formula, method, titanium-nitrogen distance in the activated complex (bond being broken) [Å], "ν_imag of the transition state (magnitude, slab frozen) [cm⁻¹]", net adsorbate charge at the transition state from Bader analysis [e], ZPE(TS) − ZPE(reactant state) [eV]
reaction Ti(CH3CH(CH3)O)2(NH3)* → Ti(CH3CH(CH3)O)2* + NH3* on N/Ti-terminated TiN(100), rev-vdW-DF2, 2.60, 167, -0.02, -0.03